First-principles data

[DFT-r2SCAN] tantalum molybdenum nitride TaMoN [No. 129]: minimum eigenvalue of the electron-phonon resistivity tensor ρe-ph at 300 K = 8.80 μΩ-cm
[DFT-r2SCAN] dizirconium silicide (Zr2Si) [No. 140]: minimum eigenvalue of the electron-phonon resistivity tensor ρe-ph at 300 K = 12.04 μΩ-cm
[DFT-r2SCAN] Nb4SiC2 [No. 63]: minimum eigenvalue of the electron-phonon resistivity tensor ρe-ph at 300 K = 43.24 μΩ-cm
[DFT-PBEsol] zirconium nitride Zr4N5 [No. 12]: minimum eigenvalue of the electron-phonon resistivity tensor ρe-ph at 300 K = 41.54 μΩ-cm, ratio of the largest to the smallest principal resistivity = 4.18, phonon-limited electrical resistivity at 77 K from the Ziman formula = 5.41 μΩ-cm, temperature coefficient of the phonon-limited resistivity at 300 K = 0.459 % per K, electron momentum relaxation time at 300 K (Drude model) = 8.7 fs, DFT-PBEsol intraband plasma frequency = 2.83 eV
[DFT-r2SCAN] Zr8C4O3 [No. 12]: minimum eigenvalue of the electron-phonon resistivity tensor ρe-ph at 300 K = 39.29 μΩ-cm
[DFT-PBEsol] FeB-type TiSi [Pnma]: minimum eigenvalue of the electron-phonon resistivity tensor ρe-ph at 300 K = 19.48 μΩ-cm, ratio of the largest to the smallest principal resistivity = 1.02, phonon-limited electrical resistivity at 77 K from the Ziman formula = 1.49 μΩ-cm, temperature coefficient of the phonon-limited resistivity at 300 K = 0.421 % per K, electron momentum relaxation time at 300 K (Drude model) = 41.1 fs, DFT-PBEsol intraband plasma frequency = 2.46 eV
[DFT-r2SCAN] V4SiC3 [No. 194]: minimum eigenvalue of the electron-phonon resistivity tensor ρe-ph at 300 K = 56.21 μΩ-cm
[DFT-r2SCAN] zirconium copper germanide ZrCuGe [No. 62]: minimum eigenvalue of the electron-phonon resistivity tensor ρe-ph at 300 K = 23.37 μΩ-cm